{"formula": "Sn3Ge8C3", "sg": "Cm, No. 8", "case": "neutral interstitial Ge (Ge_i), calculated in a cell of 42 atoms", "xc": "LDA", "density of states within about 0.4 eV of the Fermi level [states/eV per atom]": 0.186}
{"formula": "ordered In0.2Ga0.8As0.4Sb0.6", "sg": "R3m, No. 160", "case": "Ge at the Sb position (GeSb) (site 3 of 3), 1 of 9 replaced", "xc": "HSE06", "density of states within about 0.4 eV of the Fermi level [states/eV per atom]": 0.130}